one V atom on free-standing monolayer 1H-WS2 with two S vacancies, one in each face and as close as they can be by r2SCAN+rVV10 (remark: this method missed its lab check) => depth of the deepest binding site below the free-atom energy (positive if bound) 3.50 eV, energy at the penetration transition state, referenced to the free atom -0.22 eV, relative energy of the deepest site (zero: V atom in its bulk) 1.41 eV, relative energy of the pass-through transition state (zero: V atom in its bulk) 4.69 eV, energy at the most stable site relative to an adatom on the pristine sheet -1.55 eV, energy of the penetration transition state referenced to the adatom on the pristine sheet 1.72 eV
one Ru atom on free-standing graphene with a six-atom hole (one ring) whose 6 rim atoms are replaced by N by rev-vdW-DF2 on r2SCAN+rVV10 geometries (remark: the same calculation in r2SCAN+rVV10 missed its lab check) => depth of the deepest binding site below the free-atom energy (positive if bound) 5.10 eV, energy at the most stable site relative to an adatom on the pristine sheet -3.27 eV
one Cs atom on free-standing graphene with a six-atom hole (one ring) by RPBE on r2SCAN+rVV10 geometries (remark: the same calculation in r2SCAN+rVV10 missed its lab check) => depth of the deepest binding site below the free-atom energy (positive if bound) 2.73 eV, energy at the penetration transition state, referenced to the free atom -2.04 eV, energy at the most stable site relative to an adatom on the pristine sheet -1.63 eV, energy of the penetration transition state referenced to the adatom on the pristine sheet -0.95 eV
single Ta atom on freestanding pristine monolayer 1T-ZrS₂ by rev-vdW-DF2 on r2SCAN+rVV10 geometries (remark: the same calculation in r2SCAN+rVV10 missed its lab check; may not be converged) => depth of the deepest binding site below the free-atom energy (positive if bound) 6.09 eV, energy at the penetration transition state, referenced to the free atom -4.36 eV
single Zn atom on free-standing ML 1H-MoS₂ with an in-plane S divacancy, both vacancies in the top face at adjacent sites by rev-vdW-DF2 on r2SCAN+rVV10 geometries (remark: the same calculation in r2SCAN+rVV10 missed its lab check) => depth of the deepest binding site below the free-atom energy (positive if bound) 0.52 eV, energy at the penetration transition state, referenced to the free atom 3.00 eV, energy at the most stable site relative to an adatom on the pristine sheet -0.37 eV, energy of the penetration transition state referenced to the adatom on the pristine sheet 3.15 eV
iridium (Ir) (Fm3̄m), pair of substitutional aluminum (replacing iridium) and interstitial hydrogen atoms, cell with 108 lattice sites, defect–defect distance 3.31 Å, 3 bridging host atoms, H 6-fold coordinated to Ir by r2SCAN meta-GGA (remark: not checked against measurements) => E_bind (> 0 attractive, < 0 repulsive) 0.064 eV
one Bi atom on free-standing pristine monolayer 1T-ZrS2 by RPBE on r2SCAN+rVV10 geometries (remark: the same calculation in r2SCAN+rVV10 missed its lab check; may not be converged) => depth of the deepest binding site below the free-atom energy (positive if bound) 0.29 eV, energy at the penetration transition state, referenced to the free atom 2.80 eV
one Nb atom on free-standing pristine monolayer 1H-MoSe2 by RPBE on r2SCAN+rVV10 geometries (remark: the same calculation in r2SCAN+rVV10 missed its lab check; a lower state that displaces an atom of the sheet isn't counted) => depth of the deepest binding site below the free-atom energy (positive if bound) 2.80 eV
single tin atom on free-standing graphene with a triple vacancy by r2SCAN+rVV10 (remark: this method missed its lab check) => depth of the deepest binding site below the free-atom energy (positive if bound) 4.62 eV, energy at the penetration transition state, referenced to the free atom -3.86 eV, relative energy of the deepest site (zero: Sn atom in its bulk) -1.23 eV, relative energy of the pass-through transition state (zero: Sn atom in its bulk) -0.47 eV, energy at the most stable site relative to an adatom on the pristine sheet -4.15 eV, energy of the penetration transition state referenced to the adatom on the pristine sheet -3.40 eV
one Ni atom on free-standing monolayer GaS with one S vacancy in the upper face by rev-vdW-DF2 on r2SCAN+rVV10 geometries (remark: the same calculation in r2SCAN+rVV10 missed its lab check) => depth of the deepest binding site below the free-atom energy (positive if bound) 5.34 eV, energy at the penetration transition state, referenced to the free atom -2.69 eV
one Mg atom on free-standing monolayer 1T-TiS2 with one S vacancy in the upper face by r2SCAN+rVV10 (remark: this method missed its lab check; a site away from the opening is lower) => depth of the deepest binding site below the free-atom energy (positive if bound) 2.64 eV, relative energy of the deepest site (zero: Mg atom in its bulk) -0.83 eV, energy at the most stable site relative to an adatom on the pristine sheet 0.21 eV
Sc single atom on pristine 1H-phase WSe₂ monolayer, free-standing by HSE06+rVV10 on r2SCAN+rVV10 geometries (remark: the same calculation in r2SCAN+rVV10 missed its lab check) => depth of the deepest binding site below the free-atom energy (positive if bound) 1.18 eV, energy at the penetration transition state, referenced to the free atom 0.23 eV
one Cu adatom on free-standing monolayer 1H-MoS₂ with a 21.8° pentagon/heptagon tilt grain boundary (Mo-Mo bonded) by rev-vdW-DF2 on r2SCAN+rVV10 geometries (remark: the same calculation in r2SCAN+rVV10 missed its lab check) => depth of the deepest binding site below the free-atom energy (positive if bound) 3.29 eV, energy at the penetration transition state, referenced to the free atom -2.15 eV, energy at the most stable site relative to an adatom on the pristine sheet -1.93 eV, energy of the penetration transition state referenced to the adatom on the pristine sheet -0.79 eV
one Mn atom on free-standing monolayer 1H-WS2 with one W vacancy by HSE06+rVV10 on r2SCAN+rVV10 geometries (remark: the same calculation in r2SCAN+rVV10 missed its lab check) => depth of the deepest binding site below the free-atom energy (positive if bound) 7.44 eV, energy at the most stable site relative to an adatom on the pristine sheet -7.11 eV
single Pb atom on free-standing graphene with a six-atom hole (one ring) by HSE06+rVV10 on r2SCAN+rVV10 geometries (remark: the same calculation in r2SCAN+rVV10 missed its lab check) => depth of the deepest binding site below the free-atom energy (positive if bound) 5.66 eV, energy at the penetration transition state, referenced to the free atom -5.67 eV, energy at the most stable site relative to an adatom on the pristine sheet -5.21 eV, energy of the penetration transition state referenced to the adatom on the pristine sheet -5.21 eV
one Cr atom on free-standing monolayer h-BN with a single B vacancy, at 4% biaxial tension by RPBE on r2SCAN+rVV10 geometries (remark: the same calculation in r2SCAN+rVV10 missed its lab check) => depth of the deepest binding site below the free-atom energy (positive if bound) 8.75 eV, energy at the penetration transition state, referenced to the free atom -8.02 eV, energy at the most stable site relative to an adatom on the pristine sheet -8.85 eV, energy of the penetration transition state referenced to the adatom on the pristine sheet -8.11 eV
Y single atom on pristine 1H-phase NbS₂ monolayer, free-standing by RPBE on rev-vdW-DF2 geometries (remark: the same calculation in r2SCAN+rVV10 missed its lab check) => depth of the deepest binding site below the free-atom energy (positive if bound) 6.40 eV, energy at the penetration transition state, referenced to the free atom -1.98 eV
lone hafnium atom on a free-standing one-layer 1T-HfS₂ membrane with one missing S atom in the top face by r2SCAN+rVV10 (remark: this method missed its lab check; a site away from the opening is lower) => depth of the deepest binding site below the free-atom energy (positive if bound) 5.39 eV, relative energy of the deepest site (zero: Hf atom in its bulk) 1.29 eV, energy at the most stable site relative to an adatom on the pristine sheet -0.62 eV
one Bi adatom on free-standing monolayer 1H-MoS₂ with a 21.8° pentagon/heptagon tilt grain boundary (S-S bonded) by r2SCAN+rVV10 (remark: this method missed its lab check) => depth of the deepest binding site below the free-atom energy (positive if bound) 0.82 eV, energy at the penetration transition state, referenced to the free atom 1.82 eV, relative energy of the deepest site (zero: Bi atom in its bulk) 1.73 eV, relative energy of the pass-through transition state (zero: Bi atom in its bulk) 4.37 eV, energy at the most stable site relative to an adatom on the pristine sheet -0.50 eV, energy of the penetration transition state referenced to the adatom on the pristine sheet 2.15 eV
single K atom on free-standing ML 1H-WSe₂ with an in-plane Se divacancy, both vacancies in the top face at adjacent sites by RPBE on r2SCAN+rVV10 geometries (remark: the same calculation in r2SCAN+rVV10 missed its lab check) => depth of the deepest binding site below the free-atom energy (positive if bound) 1.75 eV, energy at the penetration transition state, referenced to the free atom 6.43 eV, energy at the most stable site relative to an adatom on the pristine sheet -1.29 eV, energy of the penetration transition state referenced to the adatom on the pristine sheet 6.89 eV
single Rh atom on free-standing monolayer 1H-MoSe₂ with a V_MoSe6 vacancy complex (one Mo and its six Se neighbours missing) by rev-vdW-DF2 on r2SCAN+rVV10 geometries (remark: the same calculation in r2SCAN+rVV10 missed its lab check; includes a lasting relaxation of the sheet; the empty opening is metastable) => depth of the deepest binding site below the free-atom energy (positive if bound) 7.20 eV, energy at the most stable site relative to an adatom on the pristine sheet -4.19 eV
isolated Sc atom on substrate-free 1H-WS₂ single layer with a through-thickness S divacancy, one S atom missing from each face at the same lateral site by RPBE on r2SCAN+rVV10 geometries (remark: the same calculation in r2SCAN+rVV10 missed its lab check) => depth of the deepest binding site below the free-atom energy (positive if bound) 3.59 eV, energy at the penetration transition state, referenced to the free atom 1.84 eV, energy at the most stable site relative to an adatom on the pristine sheet -2.41 eV, energy of the penetration transition state referenced to the adatom on the pristine sheet 3.03 eV
one Au atom on free-standing monolayer h-BN with a six-atom hole (one ring) by HSE06+rVV10 on r2SCAN+rVV10 geometries (remark: the same calculation in r2SCAN+rVV10 missed its lab check) => depth of the deepest binding site below the free-atom energy (positive if bound) 3.74 eV, energy at the most stable site relative to an adatom on the pristine sheet -3.42 eV
one Pb atom on free-standing pristine monolayer h-BN by rev-vdW-DF2 on r2SCAN+rVV10 geometries (remark: the same calculation in r2SCAN+rVV10 missed its lab check) => depth of the deepest binding site below the free-atom energy (positive if bound) 0.49 eV, energy at the penetration transition state, referenced to the free atom 9.59 eV